Calculated properties

We ran r2SCAN on r2SCAN+rVV10 geometries on a free-standing β-Ga₂O₃ (100) slab (C2/m phase) with 6 cation layers (indices on the 12.2×3.0×5.8 Å cell, (2×1) cell, no passivation, 2 Mg_Ga and 1 V_O per 35 Å² supercell, dopants in the top cation layer) (remark: not checked against measurements) and found that its solution energy (taking up rock-salt MgO and giving off β-Ga2O3) is 0.672 eV per Mg and its change on doping in the vacuum-level step (face near the dopants minus far face) is -0.24 eV.